First-principles data

DFT (r2SCAN) predicts that an O atom (bonded to 2 In and 1 Ga; 3.77 Å from the defect) at an O vacancy (charge 0; the missing O was bonded to 1 In and 2 Zn; nearest metals Zn at 1.7 Å, Zn at 1.7 Å, In at 2.5 Å, Ga at 3.6 Å and Zn at 3.6 Å) in amorphous InGaZnO4 (cooled at 270 K/ps) (remark: such values missed their lab check; a learned potential made the glass) has a quadrupole coupling C_Q of ¹⁷O of 4.42 MHz and a field-gradient asymmetry η of 0.63.